Simulation summary

Formula	Symmetry	Case	Method	Remark	Result	observed
TlInP2S7	C2, #5	-	PBE	-	lattice parameter along the a axis 8.916 angstrom; b-axis lattice constant 10.17 angstrom; unit-cell parameter c 6.858 angstrom	-
fluorite-type cobalt disilicide	-	cobalt-site nickel, substituted fraction x = 1/8	LAK	-	average DOS within approximately ±0.4 eV of the Fermi level 0.296 states/eV per atom	-
Li4Cl3Br	C2/m	(010) surface, 5.5 Å film	PBE	-	E_vac − E_VBM 6.22 eV	-
InGaSe2	Cm, #8	two-dimensional crystal, thickness of 2 layers	rVV10	doubtful	E_vac − E_VBM 5.33 eV	-
RhAsI	P3m1	Ge substituting for As, 1 in 9	SevenNet-l3i5 (machine-learned potential)	doubtful: it includes the strain energy of another functional's geometry	substitutional energy 0.09 eV	-
zirconium titanate	I-4m2, #119	titanium-site scandium, -1% biaxial strain in the (001) plane, 1/5 doping	LDA	-	lattice parameter along the a axis 3.822 angstrom; unit-cell parameter c 10.29 angstrom; doped-site bond distance d_avg, averaged over the 6 nearest neighbours 2.056 angstrom; change in cell volume per atom 1.182 %	-
CaCuP	P63/mmc, #194	(11-20) facet, 8.0-Å-thick slab	PBEsol	-	E_vac − E_VBM 3.67 eV	-
HfZr5N6	C2/m, #12	(100) facet, 6.9-Å-thick slab	r2SCAN	doubtful: the k-mesh, or the interpolation on it, may be too coarse	average DOS within approximately ±0.2 eV of the Fermi level 0.306 states/eV per atom	-
SnSi7	Cm, #8	-	GFN1-xTB (tight binding)	-	calculated energy separation between the highest filled and lowest empty states 0.093 eV	-
Ta3Mo	P4/mmm	-	LDA	-	average DOS within approximately ±0.4 eV of the Fermi level 1.021 states/eV per atom; enthalpy of mixing ΔH_mix with respect to pure Im-3m molybdenum and Im-3m tantalum -73.16 meV per atom	-
Zr3MoC4	C2/m, #12	(010) facet, 8.1-Å-thick slab	PBEsol	-	⟨dNN⟩ 2.142 angstrom; height difference between the highest and lowest nuclei in the film 6.519 angstrom; separation of the closest pair of atoms 2.012 angstrom	-
MgCoGeO4	Imma	neutral Ge vacancy, 28-atom cell	r2SCAN	-	net spin magnetisation per cell 0.000 Bohr magnetons; max. atomic spin moment ms 2.760 Bohr magnetons	-
Zr5C2N3	R-3m	P substituting for C, 16.7% P	PBE	-	lattice parameter along the a axis 3.319 angstrom; unit-cell parameter c 40.48 angstrom; doped-site bond distance d_avg, averaged over the 6 nearest neighbours 2.498 angstrom; change in cell volume per atom 2.841 %	-
Sc4InN5	Immm, #71	(010) facet, 4.6-Å-thick slab	PBE	-	E_vac − E_VBM 3.86 eV	-
wurtzite aluminum nitride	P63mc, #186	(11-20) facet, 9.3-Å-thick slab	PBEsol	-	surface formation energy 2.41 J/m^2	-
InGaAl2N4	I-4	neutral In-on-Ga antisite, 40-atom cell, from the pure elements	PBE+D3(BJ)	doubtful: it includes the strain energy of another functional's geometry	defect formation enthalpy ΔHf 1.37 eV	-
NiAs-type chromium antimonide	-	(11-20) facet, 4.0-Å-thick slab	PBE	-	surface formation energy 0.72 J/m^2	-
InAlAsP	P3m1	Si substituting for As, 1 in 9	r2SCAN	-	calculated largest energy gap near the Fermi level 1.551 eV; calculated energy separation between the highest filled and lowest empty states 0.000 eV	-
HfZrSe4	P21/m	sheet, 2 layers	PBE+D3(BJ)	-	E_vac − E_VBM 5.46 eV	-
marcasite iron disulfide	Pnnm, #58	(010) facet, 5.4-Å-thick slab	PBE	doubtful	electron affinity χ 4.89 eV	-
ZrTiSi4	F222, #22	(110) facet, 8.6-Å-thick slab	PBEsol	-	electron work function 4.04 eV	-
gamma-copper(I) bromide	F-43m, #216	(110) facet, 8.1-Å-thick slab	PBEsol+D3(BJ)	-	calculated energy band gap 1.34 eV	bulk CuBr (zinc blende, F-43m): band gap = 3.05 eV (298 K)
rock-salt hafnium nitride	Fm-3m, #225	(110) facet, 9.6-Å-thick slab	PW91	-	average DOS within approximately ±0.2 eV of the Fermi level 0.438 states/eV per atom	-
rock-salt potassium chloride	-	chlorine-site sulfur, substituted fraction x = 1/16	r2SCAN	-	net spin magnetisation per cell 1 Bohr magnetons; max. atomic spin moment ms 0.787 Bohr magnetons	-